Simulation summary

A Si atom (bonded to 1 O at 1.65 Å and 3 Si at 2.33 to 2.50 Å; 2.5 Å from the defect's centre; 2.4 Å into the Si from the interface) at interstitial H (charge -1; at the interface) in a stack of Si(001)–SiO2 interface model 2 was studied in r2SCAN ΔSCF on HSE06 geometries (remark: atoms' shifts narrowly missed their lab check; one small model of the interface; the frozen core made Si's shifts 12% too large in test molecules), where its ΔBE (Si 2p, same atom, with defect minus without) equals -1.09 eV.
A Si atom (bonded to 1 O at 1.65 Å and 3 C at 1.84 to 1.89 Å; 1.9 Å from the defect's centre; 0.8 Å into the 4H-SiC from the interface) at a C dangling bond (backed by three Si) (charge 0; spin moment 1 μB; 0.9 Å into the 4H-SiC from the interface) in a stack of SiO2 on (11-20)-oriented SiC (4H polytype) was studied in r2SCAN ΔSCF on HSE06 geometries (remark: atoms' shifts narrowly missed their lab check; one small model of the interface; the mean of any spin-split line; the frozen core made Si's shifts 12% too large in test molecules), where its ΔBE (Si 2p, same atom, with defect minus without) equals -0.05 eV.
A defect pair of a substitutional Al dopant and an interstitial O atom in silicon (charge +1, atom: Si with 1 O at 1.81 Å and 3 Si at 2.33 to 2.48 Å, 1.8 Å from the defect) was studied in PBEsol ΔSCF on r2SCAN geometries (remark: such values missed their lab check; one k-point can split like atoms by about 0.3 eV; the frozen core may make Si's shifts 10 to 20% too large), where its Si 2p core-level binding energy shift from the defect-free crystal equals 1.42 eV.